| Formula | Symmetry | System | measured | Functional | Remark | Result |
|---|---|---|---|---|---|---|
| CS2 | #64 | at 4 GPa | - | HISS | - | computed energy gap 3.28 eV |
| K2S5 | #12 | - | K2S5 (triclinic): formation enthalpy -475 kJ/mol | DFT (PBEsol) | - | enthalpy of formation -0.57 eV/atom |
| Ag2TiN2 | #164 | - | - | WC | - | computed energy gap 0.00 eV |
| Pb3Sn3Se4Te2 | #12 | - | - | r2SCAN meta-GGA | - | enthalpy of formation -0.47 eV/atom |
| PdFe4 | #12 | on the lattice of PdNi4 | - | DFT (PBEsol) | - | total magnetic moment per atom 2.04 Bohr magnetons per atom |
| Y3C2 | #166 | - | - | r2SCAN-L | doubtful: it includes the strain energy of another functional's geometry | enthalpy of formation -0.46 eV/atom |
| TiNbCo4 | #160 | - | - | PET-OMat-S (machine-learned potential) | - | speed of sound (shear waves, polycrystal) 3.538 km s⁻¹; Debye characteristic temperature from elastic data 506.0 K |
| MgZnGeO4 | #8 | on the lattice of MgZnHfO4 | - | r2SCAN meta-GGA | doubtful: a control may not isolate what it is meant to, or may not be quite as described | strong-absorption edge at α = 10 × 10⁴ cm⁻¹ 3.585 eV; R at 589 nm 12.19 %; refractive index n (λ = 589 nm) 2.072; optical constant k at λ = 589 nm 0.034; refractive index n (λ = 193 nm) 2.074; optical constant k at λ = 193 nm 0.534 |